First-principles data

## Ag3Mo2Tc3Zn4 (space group P4/mmm)
DFT (r2SCAN) results
magnetization M: 0.00 Bohr magnetons per atom

## BaHg2 (space group P6/mmm)
DFT (r2SCAN) results
electron-phonon resistivity at 300 K: 48.0 μΩ·cm

## CdP2S6Zn (space group R3)
r2SCAN+rVV10 results
electron density-of-states effective mass: 0.40 mₑ
m*e along the lightest axis: 0.24 mₑ
electron effective mass in the heaviest direction: 1.14 mₑ
splitting between the lowest and next conduction bands at the conduction band minimum: 1.18 eV
DOS effective mass md* for holes: 4.49 mₑ
smallest principal effective mass of holes: 0.73 mₑ

## GaNiSi (space group F-43m), wavelength: 532, thickness: 10
DFT (PBE) results
lowest plasma energy ħω_p over all polarisations: 7.41 eV
R(532 nm): 54 %
plasmonic FOM (−Re ε/Im ε) at 532 nm: 0.00
CIE L*: 75
a* (+ red, − green): -6
colour coordinate b*: -17

## F4S3Sb2Si (space group C2)
r2SCAN+rVV10 with independent particles and HSE06's gap, at long wavelengths results
long-wavelength birefringence in the independent-particle approximation: 0.231
long-wavelength refractive index (IPA): 2.04

## B2O3 (space group Fdd2)
DFT (r2SCAN) results
calculated smallest direct gap: 6.55 eV

## I5InSn2 (space group I4/mcm)
r2SCAN+rVV10 results
magnetization M: 0.00 Bohr magnetons per atom

## O4RhTa (space group I41md)
DFT (r2SCAN) results
electronic contribution to the dielectric constant: 7.59
frequency of the softest optical mode at the Brillouin-zone center: 118 cm-1
wavenumber of the highest vibrational mode at the Brillouin zone center with TO–LO splitting: 837 cm-1

## Li2AgCd (space group Fm-3m)
anisotropic Eliashberg theory in r2SCAN results
Tc within anisotropic Migdal-Eliashberg theory at the r2SCAN level: 0.9 K

## AlReSc (space group Imma)
DFT (PBEsol) results
E_form: -0.41 eV/atom

## Ti2RuOs (space group Fm-3m)
DFT (PBEsol) results
electron-phonon resistivity at 300 K along the direction of highest conductivity: 4.65 μΩ·cm
ρ_max/ρ_min over crystal directions: 1.00
phonon-limited electrical resistivity at 77 K from the Ziman formula: 0.43 μΩ·cm
temperature coefficient of the phonon-limited resistivity at 300 K: 0.40 % per K
Drude scattering time τ at 300 K: 50.0 fs
ħω_p (PBEsol): 4.59 eV

## Ge5Li5Mg3Pd5 (space group R3m), wavelength: 532, thickness: 10
DFT (PBEsol) results
ΔR between polarizations at 532 nm: 3 points

## Ta2WOs (space group Fm-3m)
DFT (r2SCAN) results
volumetric mass density: 18.73 g/cm^3
energy relative to the most stable decomposition products: -39 meV/atom
cohesive energy: 8.35 eV/atom
density of states at the Fermi level: 0.23 per eV per atom

## RaAl2F8 (space group I-42m)
DFT (r2SCAN) results
mean atomic volume: 14.4 Å3/atom

## BeLiPt2 (space group Fm-3m)
DFT (r2SCAN) results
electron-phonon resistivity at 300 K: 2.7 μΩ·cm

## CoNaSe2 (space group P-3m1)
DFT (r2SCAN) results
static εr: 14.0